DFT results

formula & system & theory & remark & result \\
\hline
amorphous InGaZnO4 of low density (5.53 g/cm³) & Zn atom (bonded to 4 O at 1.93 to 2.11 Å), defect-free, quenched sample 6 & r²SCAN & such values missed their lab check; a learned potential made the glass & C_Q (e²qQ/h) of ⁶⁷Zn 25.8 MHz; η$_Q$ 0.62 \\
amorphous In-Ga-Zn-O (In:Ga:Zn = 1:1:4) & Zn atom (bonded to 4 O at 1.94 to 2.00 Å), defect-free quenched configuration #1 & r2SCAN with semicore states & such values missed their lab check; a learned potential made the glass & C_Q (e²qQ/h) of ⁶⁷Zn 10.7 MHz \\
amorphous In-Ga-Zn oxide (In:Ga:Zn = 3:1:2) & Zn atom (bonded to 4 O at 1.90 to 2.05 Å) (the higher in coupling of 2 such), defect-free, quenched sample 4 & r²SCAN & such values missed their lab check; a learned potential made the glass & C_Q (e²qQ/h) of ⁶⁷Zn 24.5 MHz; η$_Q$ 0.33 \\